Calculated properties

centrosymmetric tetragonal P42/nmc HfO2 with Se on 1.56% of the anion positions, variable-cell relaxation to zero stress, Hf32O63Se supercell | r²SCAN+rVV10 (remark: the tetragonal cell is distorted, and is tetragonal only on average) | effective coordination of Hf atoms: 6.3 | mean interatomic distance from Hf to its bonded neighbors: 2.124 Å | effective coordination of O atoms: 3.2 | mean interatomic distance from O to its bonded neighbors: 2.125 Å | effective coordination of Se atoms: 3.9 | mean interatomic distance from Se to its bonded neighbors: 2.567 Å
antipolar orthorhombic (Pbca) Hf0.5Zr0.5O2, clamped to the polar phase's (101) plane at -1% biaxial strain, in its own lowest orientation, one quasi-random Hf16Zr16O64 cell | r²SCAN+rVV10 | effective coordination of Hf atoms: 6.9 | mean interatomic distance from Hf to its bonded neighbors: 2.131 Å | effective coordination of Zr atoms: 6.8 | mean interatomic distance from Zr to its bonded neighbors: 2.143 Å | effective coordination of O atoms: 3.5 | mean interatomic distance from O to its bonded neighbors: 2.135 Å
HfO2, tetragonal, S.G. P42/nmc, N on 3.12% of anion sites, compensating O vacancies on 1.56% of O sites, epitaxially constrained to the polar phase's 0% biaxially strained (001) plane, in its own most stable orientation, Hf32O61N2 cell | r²SCAN+rVV10 (remark: the tetragonal cell is distorted, and is tetragonal only on average) | effective coordination of Hf atoms: 6.4 | mean interatomic distance from Hf to its bonded neighbors: 2.127 Å | effective coordination of O atoms: 3.3 | mean interatomic distance from O to its bonded neighbors: 2.127 Å | effective coordination of N atoms: 3.8 | mean interatomic distance from N to its bonded neighbors: 2.150 Å